With a mean-field microkinetic model on RPBE//rev-vdW-DF2 (worse than guessing on published processes), we obtain for thermal atomic layer deposition of rhodium on Rh(211) from alternating pulses of Rh(EtCp)(cod) and O$_3$ (doses: 10 Pa for 2 s then 100 Pa for 10 s, with 5 s purges, cod: 1,5-cyclooctadiene) (remark: this model missed its lab check; depends on steps whose barriers are unknown; every site acts as a step edge in the model; the precursor already loosens a ligand as it lands; the model has no sink for the precursor's carbon, so any that stays limits growth; crowding rests on a rough rule; saturation is unsure, as dense layers rebuild the surface; etching; that may be false, as this functional puts deposition too far uphill; the outcome rests on a by-product's vapour pressure, which is very unsure; etching may be this functional's error) a net per-cycle Rh growth at 400 °C of -3.1 atoms/nm².